W4CrN5 [Amm2, orthorhombic], oxygen-on-nitrogen substitution (site 3 of 5), 10% O by PBE => N(E) within ~0.4 eV of EF 0.568 states/eV per atom, degree of spin polarisation around EF 19.90 %, net μ_spin per cell 4.196 μ_B, max. atomic spin moment ms 2.031 μ_B
TiZrN2 [P4/mmm], neutral H interstitial, 32-atom cell by PBE => N(E) within ~0.4 eV of EF 0.411 states/eV per atom
Mg6CrZnO8 [P4/mmm, tetragonal], nitrogen-on-oxygen substitution (next to 4 Mg and 2 Zn), 1 in 16 by PBE => N(E) within ~0.4 eV of EF 0.038 states/eV per atom, degree of spin polarisation around EF 99.43 %, net μ_spin per cell 7 μ_B, max. atomic spin moment ms 3.232 μ_B
AuCuAl4 [Cmme, orthorhombic], cadmium-on-aluminum substitution (next to 11 Al and 4 Cu), 3.12% Cd by PBEsol => N(E) within ~0.4 eV of EF 0.352 states/eV per atom
Ge (germanium) by WC => N(E) within ~0.4 eV of EF 0.049 states/eV per atom
Ta3Nb3As2P4 [Cm, monoclinic] by rev-vdW-DF2 => N(E) within ~0.4 eV of EF 0.247 states/eV per atom
HfZr2N3 [P-3m1, trigonal], sodium-on-hafnium substitution, 12.5% Na by RPBE => N(E) within ~0.4 eV of EF 0.298 states/eV per atom
Zr3CN [R32, rhombohedral] by PBE => N(E) within ~0.4 eV of EF 0.608 states/eV per atom
Ta3Ge2Si4 [C2], neutral Si vacancy (next to 5 Si and 5 Ta), 27-atom cell by r2SCAN => N(E) within ~0.4 eV of EF 0.292 states/eV per atom
Sn4C3Ge [R3m] by PBE => N(E) within ~0.4 eV of EF 0.181 states/eV per atom
bct indium metal by r2SCAN => N(E) within ~0.4 eV of EF 0.425 states/eV per atom
ordered Hf0.5Zr0.5TaSi2 [Pmm2, orthorhombic], neutral hafnium on the tantalum site (site 1 of 2), 32-atom cell by PBE => N(E) within ~0.4 eV of EF 0.494 states/eV per atom